Computed values

Ta2Ti2Ir3Rh in No. 69 | DFT (r2SCAN) | atomic volume: 15.4 A^3/atom
CsCl-type PdIn, +1% isotropic strain within the (111) plane | PET-MAD-S 1.6 (machine-learned potential) | atomic volume: 17.8 A^3/atom
VGeW in No. 107 | SevenNet-l3i5 (machine-learned potential) | atomic volume: 14.6 A^3/atom
Ga4N3As in No. 156, +3% isotropic strain within the (10-10) plane | DFT (r2SCAN) | atomic volume: 14.3 A^3/atom